DFT results

Within r²SCAN+D4, a sheet of Bi2BrI5 (Cm) (2 layers) (remark: doubtful) is found to have a conduction band minimum below the vacuum level of 4.1 eV.
In4GaAlN6 (P3m1) was studied in PBE (remark: doubtful: it includes the strain energy of another functional's geometry), where its formation energy per atom equals -0.1 eV per atom.
Within SevenNet-0 (machine-learned potential), a Ce dopant on an In site (CeIn) (site 2 of 2) in cubic In2O3 (1 in 16) is found to have a substitution energy E_sub of -4.4 eV.
Within PBEsol, the (111) surface of Ni3Si (Pm-3m) (10.0 Å film) is found to have an average nearest-neighbor distance of 2.428 Å, a film thickness measured between the outermost atomic centers of 7.951 Å and a shortest interatomic distance of 2.415 Å.
The neutral C interstitial (C_{i}) in ZrN (P63/mmc) (36-atom cell) was studied in r2SCAN, where its DOS within ~0.4 eV of E_F equals 0.260 states/eV per atom.
The (100) surface of SrCu2Sb2 (P4/nmm) (4.6 Å film) was studied in PBE, where its surface energy σ equals 0.5 J/m2.
The (010) surface of Ga2AlAs3 (Imm2) (12.1 Å film) was studied in HSE06@PBE, where its computed band gap equals 1.5 eV.
A 2D slab of 1T-CrTe2 (2 layers) was studied in r²SCAN+rVV10, where its vacuum work function equals 5.5 eV.